First-principles data

| Compound | Case | Functional | Remark | Common logarithm of the forward reaction rate coefficient (per second, from the adsorbed state) at 250 °C |
|---|---|---|---|---|
| amorphous SiO2 with 4.1 OH per nm² | reaction O-[C8H11O2Si]* + HfCl4 → O-HfCl3* + [C8H11O2Si]Cl at a full inhibitor layer of trimethoxy(phenyl)silane (bound by SiPh(OMe)3 + H* → SiC8H11O2* + CH4O; 2.1 per nm²), 1.45 nm² cell, gas at 10 Pa | transition-state theory on ωB97M-V//r2SCAN+rVV10 | not checked against measurements; one patch of a glass that a learned potential made; the slab has a lower form; with estimated vibrations | -11.8 |
| Ru(0001) (clean surface) | reaction Hf(NEtMe)4 → Hf(NEtMe)3* + NEtMe* (Hf(NEtMe)4 = tetrakis(ethylmethylamido)hafnium) at a full inhibitor layer of 3-hexyne (bound by hexyne → C6H9* + ½ H2; 3.2 per nm²), supercell area 1.57 nm², p_gas = 10 Pa | transition-state theory on rev-vdW-DF2//r2SCAN+rVV10 | not checked against measurements; from a constrained structure, not a true saddle; the inhibitors move aside, over an unknown barrier; with estimated vibrations | -35.0 |
| amorphous HfO2 with 6.7 OH per nm² | reaction SiMe3(NHSiMe3) → SiMe3* + NHSiMe3* (SiMe3(NHSiMe3) = hexamethyldisilazane), 1.19 nm² cell, gas at 10 Pa | transition-state theory on rev-vdW-DF2//r2SCAN+rVV10 | this method missed its lab check on sticking probabilities; one patch of a glass that a learned potential made; with estimated vibrations | -1.8 |
| amorphous Si3N4 with 4.3 NH2 and 4.3 NH per nm² | reaction N-[C3H7Cl2Si]* + HfCl4 → N-HfCl3* + [C3H7Cl2Si]Cl at a full inhibitor layer of trichloro(propyl)silane (bound by Si(nPr)Cl3 + H* → SiC3H7Cl2* + HCl; 2.6 per nm²), 1.16 nm² cell, gas at 10 Pa | transition-state theory on rev-vdW-DF2//r2SCAN+rVV10 | not checked against measurements; a higher saddle may lie on the way; its edge-sharing tetrahedra may be unusually reactive; one patch of a glass that a learned potential made; the slab has a lower form; with estimated vibrations | -16.3 |